DFT results

the gas-phase dissociative ionization e⁻ + Si(allyl)F3 → SiF3 + allyl⁺ + 2 e⁻ | B2GP-PLYP-D3(BJ)//ωB97X-D3(BJ) (remark: not checked against measurements) | thermochemical threshold at 0 K 11.54 eV
gas-phase dissociative ionization e⁻ + Si(allyl)Me3 → Si(allyl)Me2 + CH3⁺ + 2 e⁻ | PBE0-D3(BJ)//ωB97X-D3(BJ) (remark: not checked against measurements) | thermochemical threshold at 0 K 13.62 eV
the gas-phase dissociative ionization e⁻ + W(CO)(PH3) → W(PH3) + CO⁺ + 2 e⁻ | ωB97M-V//ωB97X-D3(BJ) (remark: not checked against measurements; a ground state's spin is unsure) | thermochemical threshold at 0 K 15.55 eV
gas-phase dissociative ionization e⁻ + MoCl4(OtBu) → MoCl3(OtBu)⁺ + Cl + 2 e⁻ | r2SCAN-D4//ωB97X-D3(BJ) (remark: not checked against measurements) | thermochemical threshold at 0 K 10.13 eV
gas-phase electron-impact dissociative ionization e + CHCl₂Br → CHClBr⁺ + Cl + 2e | ωB97M-V//ωB97X-D3(BJ) | thermochemical threshold at 0 K 11.31 eV
the gas-phase ion-pair formation e⁻ + Sc(SH)3 → Sc(SH)2⁺ + SH⁻ + e⁻ | ωB97M-V//ωB97X-D3(BJ) (remark: not checked against measurements) | thermochemical threshold at 0 K 8.37 eV
gas-phase ion-pair formation e⁻ + CF3C≡CH → CF3⁺ + C2H⁻ + e⁻, parent molecule: 3,3,3-trifluoropropyne | r2SCAN-D4//ωB97X-D3(BJ) (remark: not checked against measurements) | thermochemical threshold at 0 K 11.35 eV
the gas-phase dissociative ionization e⁻ + SnH3Br → SnH2Br + H⁺ + 2 e⁻ | PBE0-D3(BJ)//ωB97X-D3(BJ) (remark: not checked against measurements) | thermochemical threshold at 0 K 16.63 eV
the gas-phase ion-pair formation e⁻ + Ru(C4H6)(CO)2 → Ru(CO)2⁻ + 1,3-C4H6⁺ + e⁻, ligand: butadiene | B2GP-PLYP-D3(BJ)//ωB97X-D3(BJ) (remark: not checked against measurements) | thermochemical threshold at 0 K 10.22 eV
the gas-phase dissociative ionization e⁻ + CuCp(N2) → Cu(N2) + Cp⁺ + 2 e⁻ | ωB97M-V//ωB97X-D3(BJ) (remark: not checked against measurements; a ligand is only loosely held, with no true bond) | thermochemical threshold at 0 K 11.63 eV
gas-phase EI fragmentation pathway Fe(CO)(NO)₂ + e⁻ → [Fe(NO)₂]⁺ + CO + 2e⁻ | r2SCAN-D4//ωB97X-D3(BJ) (remark: not checked against measurements) | thermochemical threshold at 0 K 9.23 eV
gas-phase dissociative ionization e⁻ + Mo(cod)(CO)4 → Mo(cod)(CO)3⁺ + CO + 2 e⁻, cod: 1,5-cyclooctadiene | r2SCAN-D4//ωB97X-D3(BJ) (remark: not checked against measurements) | thermochemical threshold at 0 K 8.67 eV
loss of Br⁻ from CoBr(CO) on gas-phase electron attachment to leave neutral Co(CO) | r2SCAN-D4//ωB97X-D3(BJ) (remark: not checked against measurements) | thermochemical threshold at 0 K 0.81 eV
gas-phase dissociative electron attachment e⁻ + TaCl2(OMe) → TaCl(OMe) + Cl⁻ | CCSD(T)//ωB97X-D3(BJ) (remark: not checked against measurements; a ground state's spin is unsure) | thermochemical threshold at 0 K 1.16 eV
gas-phase dissociative electron attachment e⁻ + GaMe2(nPr) → GaMe2 + nPr⁻ | B2GP-PLYP-D3(BJ)//ωB97X-D3(BJ) (remark: not checked against measurements) | thermochemical threshold at 0 K 3.17 eV
loss of O⁻ from CrO₂(NH₂)₂ on gas-phase electron attachment to leave neutral CrO(NH₂)₂ | B2GP-PLYP-D3(BJ)//ωB97X-D3(BJ) (remark: not checked against measurements; the double hybrid and the other functionals disagree; a structure keeps a stray imaginary mode; spin-contaminated) | thermochemical threshold at 0 K 4.93 eV